{"compound": "HfMo2TiN2", "space_group": "Pm, no. 6", "method": "r²SCAN", "average nearest-neighbor distance at the 3-coordinate Mo site [Å]": 2.115}